| Crystal | Space group | System | Theory | Remark | Result |
|---|---|---|---|---|---|
| monoclinic gallium(III) oxide | - | Mo atom occupying a Ga lattice site, 6-coordinate Ga site, mean Ga–O bond length 2.00 Å, spin-only moments 2 μB (charge +1) and 3 μB (charge 0) | DFT-HSE06 | the host also self-traps holes; such values missed their lab check | luminescence band width at 0 K for capture of a hole by the defect with charge 0 0.55 eV |
| HZO (HfZrO4) | Pc | C–H defect pair (C_O–H_i), at an O site coordinated by 2 Hf and 1 Zr (mean distance 2.11 Å), magnetic moment 1 μB in charge state +2 and 0 μB in charge state +1, metastable configuration in charge state +1 | DD-r2SCAN | it has rearranged away from the named sites; one charge is never the lowest (negative U); such values missed their lab check | PL band width W(0 K) for electron capture by the +2 state 0.56 eV |
| hafnia (HfO2) | Pca2_1 | C atom occupying an O lattice site, O site, CN = 4 (Hf), d_avg = 2.18 Å, M = 0 μB (q = +6), 1 μB (q = +5), metastable at q = +6 | HISS | it has rearranged away from the named sites; one charge is never the lowest (negative U); an unsure charge correction; a lower structure may be missing; such values missed their lab check | PL band width W(0 K) for electron capture by the +6 state 0.56 eV |
| corundum (aluminum oxide) | - | vacancy–vacancy defect pair (V_O–V_O), spin state with total moment 1 μB for defect charge +1 and 0 μB for defect charge 0 | DD-r2SCAN | such values missed their lab check | PL band width W(0 K) for electron capture by the +1 state 0.68 eV; luminescence band width at 0 K for capture of a hole by the defect with charge 0 0.70 eV |
| cubic zinc(II) selenide | - | Au atom occupying a Zn lattice site, spin state with total moment 1 μB for defect charge 0 and 0 μB for defect charge -1 | DD-r2SCAN | such values missed their lab check | PL band width W(0 K) for electron capture by the 0 state 0.15 eV; luminescence band width at 0 K for capture of a hole by the defect with charge -1 0.13 eV |
| silicon-I | - | S–S defect pair (S_Si–S_Si), spin state with total moment 1 μB for defect charge +1 and 0 μB for defect charge 0 | DD-r2SCAN | depends on the cell's size; such values missed their lab check | PL band width W(0 K) for electron capture by the +1 state 0.04 eV; luminescence band width at 0 K for capture of a hole by the defect with charge 0 0.05 eV |
| 4H-silicon carbide | - | Ga–H defect pair (Ga_Si–H_i), Si(k) site, total magnetization 1 μ_B (q = -1) and 0 μ_B (q = -2) | DFT-r2SCAN | one charge is never the lowest (negative U); the pair isn't bound at some charges; such values missed their lab check | PL band width W(0 K) for electron capture by the -1 state 0.52 eV; luminescence band width at 0 K for capture of a hole by the defect with charge -2 0.43 eV |
| 2H-tungsten diselenide | - | Re atom occupying a W lattice site, spin state with total moment 0 μB for defect charge +1 and 1 μB for defect charge 0 | DFT-HSE06 | such values missed their lab check | luminescence band width at 0 K for capture of a hole by the defect with charge 0 0.16 eV |
| hexagonal La2O3 | P-3m1 | Bi on La's site, net spin 1 μB at charge +1 and 0 μB at charge 0 | HISS | one charge is never the lowest (negative U); such values missed their lab check | PL band width W(0 K) for electron capture by the +1 state 0.52 eV |
| wurtzite AlN | P63mc | Ca on Al's site next to a vacancy of Al, net spin 2 μB at charge -2 and 1 μB at charge -3, in a metastable form at charge -2 | HISS | the pair isn't bound at some charges; such values missed their lab check | PL band width W(0 K) for electron capture by the -2 state 0.59 eV; luminescence band width at 0 K for capture of a hole by the defect with charge -3 0.56 eV |
| monoclinic zirconium dioxide | - | As atom occupying an O lattice site, 3-coordinate O site, mean O–Zr bond length 2.09 Å, spin-only moments 1 μB (charge 0) and 0 μB (charge -1) | DD-r2SCAN | it has rearranged away from the named sites; one charge is never the lowest (negative U); such values missed their lab check | PL band width W(0 K) for electron capture by the 0 state 0.50 eV |
| C-type yttria | - | Sb atom occupying an Y lattice site, Y site, CN = 6 (O), d_avg = 2.28 Å, M = 0 μB (q = 0), 1 μB (q = -1), metastable at q = -1 | DD-r2SCAN | one charge is never the lowest (negative U); the host also self-traps holes; such values missed their lab check | luminescence band width at 0 K for capture of a hole by the defect with charge -1 0.50 eV |
| cassiterite (stannic oxide) | - | C atom occupying an O lattice site, total magnetic moment 1 μB for q = +5 and 0 μB for q = +4, metastable configuration at q = +4 | HISS | it has rearranged away from the named sites; one charge is never the lowest (negative U); the same atoms are lower as another defect; an unsure charge correction; such values missed their lab check | PL band width W(0 K) for electron capture by the +5 state 0.38 eV; luminescence band width at 0 K for capture of a hole by the defect with charge +4 0.48 eV |
| tetragonal germania | - | Ni atom occupying a Ge lattice site, spin state with total moment 1 μB for defect charge -1 and 2 μB for defect charge -2 | DFT-r2SCAN | such values missed their lab check | luminescence band width at 0 K for capture of a hole by the defect with charge -2 0.59 eV |
| zincblende gallium(III) phosphide | F-43m | Pt atom occupying a Ga lattice site, spin state with total moment 1 μB for defect charge 0 and 0 μB for defect charge -1 | DFT-r2SCAN | the spin is unsure; a lower electronic state was found; such values missed their lab check | PL band width W(0 K) for electron capture by the 0 state 0.12 eV; luminescence band width at 0 K for capture of a hole by the defect with charge -1 0.13 eV |
| zincblende gallium(III) arsenide | F-43m | Ag atom occupying a Ga lattice site, spin state with total moment 1 μB for defect charge -1 and 0 μB for defect charge -2 | DFT-r2SCAN | such values missed their lab check | PL band width W(0 K) for electron capture by the -1 state 0.09 eV; luminescence band width at 0 K for capture of a hole by the defect with charge -2 0.07 eV |
| α-quartz silicon dioxide | - | Tc atom occupying a Si lattice site, spin state with total moment 2 μB for defect charge +1 and 1 μB for defect charge 0 | DD-r2SCAN | the spin is unsure; such values missed their lab check | PL band width W(0 K) for electron capture by the +1 state 0.59 eV; luminescence band width at 0 K for capture of a hole by the defect with charge 0 0.63 eV |
| rocksalt magnesia | - | Ni atom occupying a Mg lattice site, spin state with total moment 1 μB for defect charge +1 and 2 μB for defect charge 0 | DFT-HSE06 | such values missed their lab check | PL band width W(0 K) for electron capture by the +1 state 0.80 eV |
| cubic diamond (carbon) | - | substitutional Pt atom, spin state with total moment 3 μB for defect charge -1 and 2 μB for defect charge -2 | HISS | such values missed their lab check | luminescence band width at 0 K for capture of a hole by the defect with charge -2 0.18 eV |
| zincblende SiGe | F-43m | Ag atom occupying a Si lattice site, ordered alloy, total magnetic moment 2 μB for q = +1 and 1 μB for q = 0 | HISS | the spin is unsure; such values missed their lab check | PL band width W(0 K) for electron capture by the +1 state 0.07 eV; luminescence band width at 0 K for capture of a hole by the defect with charge 0 0.07 eV |
| α-gallium(III) nitride | - | Fe–vacancy defect pair (Fe_Ga–V_N), spin state with total moment 5 μB for defect charge +1 and 4 μB for defect charge 0 | DFT-HSE06 | such values missed their lab check | PL band width W(0 K) for electron capture by the +1 state 0.37 eV; luminescence band width at 0 K for capture of a hole by the defect with charge 0 0.38 eV |
| zincite (zinc(II) oxide) | - | vanadium atom occupying a Zn lattice site, spin state with total moment 0 μB for defect charge +3 and 1 μB for defect charge +2 | DFT-HSE06 | such values missed their lab check | PL band width W(0 K) for electron capture by the +3 state 0.55 eV |
| bixbyite In2O3 | Ia-3 | Os on In's site, on the In site with 6 O neighbours at a mean 2.18 Å, net spin 3 μB at charge +2 and 2 μB at charge +1 | DFT-HSE06 | the host also self-traps holes; such values missed their lab check | luminescence band width at 0 K for capture of a hole by the defect with charge +1 0.46 eV |
| zincblende aluminum arsenide | F-43m | As-site vacancy, spin state with total moment 1 μB for defect charge 0 and 0 μB for defect charge -1 | DFT-r2SCAN | one charge is never the lowest (negative U); such values missed their lab check | luminescence band width at 0 K for capture of a hole by the defect with charge -1 0.20 eV |